Simulation summary

Y3ScSi3 (Pmc21, No. 26)
functional: DFT-r2SCAN
density: 4.19 g/cm³
energy above competing phases: 13 meV/atom
cohesive energy: 5.18 eV/atom
states at Fermi level: 0.60 per eV per atom

Bi3S5 (P-1)
functional: r2SCAN+rVV10
density: 6.49 g/cm³
energy above competing phases: 17 meV/atom
cohesive energy: 3.29 eV/atom

PdTiS2 (P21/m, No. 11)
functional: r2SCAN+rVV10
density: 5.21 g/cm³
energy above competing phases: 83 meV/atom
cohesive energy: 4.97 eV/atom
states at Fermi level: 0.12 per eV per atom

CuPdTe3 (P-3m1, No. 164)
functional: r2SCAN+rVV10
density: 7.54 g/cm³
energy above competing phases: 17 meV/atom
cohesive energy: 3.44 eV/atom
states at Fermi level: 0.44 per eV per atom

BaV3Au (P4/nmm, No. 129)
functional: DFT-r2SCAN
density: 7.47 g/cm³
energy above competing phases: 54 meV/atom
cohesive energy: 4.16 eV/atom
states at Fermi level: 1.15 per eV per atom

CaFe2Si2 (I4/mmm, No. 139)
functional: DFT-r2SCAN
density: 4.37 g/cm³
energy above competing phases: 33 meV/atom
cohesive energy: 4.50 eV/atom
states at Fermi level: 0.37 per eV per atom

Ta2Mn3Fe (Cmcm, No. 63)
functional: DFT-r2SCAN
density: 11.88 g/cm³
cohesive energy: 5.12 eV/atom
states at Fermi level: 0.73 per eV per atom

AlSi6 (Amm2)
functional: DFT-r2SCAN
density: 2.37 g/cm³
energy above competing phases: 32 meV/atom
cohesive energy: 4.48 eV/atom
states at Fermi level: 0.07 per eV per atom

U4Co3Ni (P-4m2, No. 115)
functional: DFT-r2SCAN
density: 16.48 g/cm³
energy above competing phases: -51 meV/atom
cohesive energy: 5.31 eV/atom
states at Fermi level: 0.64 per eV per atom

YAl2N3 (Cmc21, No. 36)
functional: DFT-r2SCAN
density: 4.12 g/cm³
energy above competing phases: 99 meV/atom
cohesive energy: 5.92 eV/atom

Bi2B6O9 (P321)
functional: r2SCAN+rVV10
density: 4.47 g/cm³
energy above competing phases: 65 meV/atom
cohesive energy: 6.25 eV/atom

YB4 (P4/mbm, No. 127)
functional: revTPSS
density: 4.39 g/cm³
states at Fermi level: 0.10 per eV per atom
experimental value: density = 4.36 g/cm³ (tetragonal, theoretical density)

BaBe6Si2P2 (C2/m, No. 12)
functional: DFT-r2SCAN
density: 3.13 g/cm³
cohesive energy: 3.90 eV/atom
states at Fermi level: 0.149 per eV per atom

PtSiO4 (R-3m, No. 166)
functional: DFT-r2SCAN
density: 6.99 g/cm³
energy above competing phases: 397 meV/atom
cohesive energy: 5.04 eV/atom

FeNi2Al3As2 (Pc, No. 7)
functional: DFT-r2SCAN
density: 4.83 g/cm³
energy above competing phases: 353 meV/atom
cohesive energy: 3.99 eV/atom
states at Fermi level: 0.35 per eV per atom

ScTi3Sb4 (P-3m1, No. 164)
functional: r2SCAN+rVV10
density: 6.17 g/cm³

V2Au3P3 (Pmmn, No. 59)
functional: r2SCAN+rVV10
density: 10.76 g/cm³
energy above competing phases: 78 meV/atom
cohesive energy: 4.41 eV/atom
states at Fermi level: 0.31 per eV per atom

YMgAuO3 (R3m)
functional: DFT-r2SCAN
density: 6.72 g/cm³
energy above competing phases: 81 meV/atom
cohesive energy: 5.54 eV/atom

Sn2GeSi (P4/nmm)
functional: DFT-r2SCAN
density: 6.14 g/cm³
energy above competing phases: 334 meV/atom
cohesive energy: 3.43 eV/atom
states at Fermi level: 0.47 per eV per atom

ZnIn2P2Te (P-3m1)
functional: r2SCAN+rVV10
density: 5.08 g/cm³
energy above competing phases: 90 meV/atom
cohesive energy: 3.08 eV/atom

Fe2AsSe3 (Pm, No. 6)
functional: DFT-r2SCAN
density: 7.12 g/cm³
energy above competing phases: 85 meV/atom
cohesive energy: 3.55 eV/atom
states at Fermi level: 0.06 per eV per atom

LaSmSiO5 (P21/c, No. 14)
functional: DFT-r2SCAN
density: 5.92 g/cm³
energy above competing phases: -3 meV/atom
experimental value: density = 6.1 g/cm³ (solid solution)

Pt3Ga5 (P63mc, No. 186), no spin
functional: DFT-r2SCAN
density: 11.38 g/cm³
cohesive energy: 4.45 eV/atom
states at Fermi level: 0.304 per eV per atom

perovskite SmTaON2
functional: r2SCAN+rVV10
density: 9.93 g/cm³
energy above competing phases: 48 meV/atom